DFT results

Crystal & System & Functional & Remark & Result \\
\hline
Ti substituting for Al at the metastable form of the coincidence interface of RuAl(110) with O-terminated α-quartz SiO2(0001) & substituting for Al 0.5 Å from the interface plane, one solute atom per 1.26 nm², matched at 10:6 surface cells, rotated by 0°, SiO2 strained by 1.1% and -1% & r²SCAN & not checked against measurements; an idealized interface, with no sites tried inside the SiO2; the partner has distorted; the clean interface may be only metastable; may not be fully relaxed; the host has moments that may be an artifact; the interface was relaxed in a higher electronic state & bulk-to-segregation-site energy difference for the solute, substitutional in bulk RuAl as reference (negative = exothermic segregation) 0.04 eV \\
S substituting for Ru at the Σ7 (321)[$\bar{1}$11] symmetric tilt grain boundary in CsCl-type RuAl & one solute atom per 1.00 nm² & RPBE & not checked against measurements & E$_{seg}$,min (from a substitutional site in bulk RuAl, negative if bound) -1.40 eV \\
P substituting for Al at the coincidence interface of RuAl(110) with Si-terminated 3C-SiC(111) & substituting on the most open Al site, one solute atom per 1.64 nm², matched at 13:20 surface cells, rotated by 16.1°, SiC strained by 0.8% and -1.3% & r²SCAN & not checked against measurements; an idealized interface, with no sites tried inside the SiC; the host has moments that may be an artifact & bulk-to-segregation-site energy difference for the solute, substitutional in bulk RuAl as reference (negative = exothermic segregation) 0.28 eV \\
Cu_Ru substitutional defect at the coincidence-site interface of RuAl(110) and TiN(111) with Ti termination of TiN & substituting for Ru 3.3 Å from the interface plane, one solute atom per 1.64 nm², matched at 13:21 surface cells, rotated by 11.3°, TiN strained by 1.7% and -1.2% & r²SCAN & not checked against measurements; an idealized interface, with no sites tried inside the TiN & bulk-to-segregation-site energy difference for the solute, substitutional in bulk RuAl as reference (negative = exothermic segregation) 0.05 eV \\